First-principles data

Formula	Symmetry	System	Theory	Calculated band gap [eV]
orthorhombic MgCd2S3(010)	Cmc21	7.1 Å thick	HSE12s	3.19
hexagonal InAl2C(10-10)	P63/mmc	10.8 Å thick	DFT (PBEsol)	0.00
orthorhombic Mg5Sn2(010)	Ibam	14.1 Å thick	BLYP	0.00
orthorhombic BaMgS2	Pnma	-	PBEsol+D3(BJ)	2.29
hexagonal BaCu2Al	P63/mmc	-	hybrid DFT (HSE06)	0.00
orthorhombic Zr4Co(010)	Ibam	12.6 Å thick	HSE12s	0.00
tetragonal Fe3Co5	I4/mmm	-	HISS	0.00
cubic MnRuNiAl(110)	F-43m	6.2 Å thick	DFT (r2SCAN)	0.00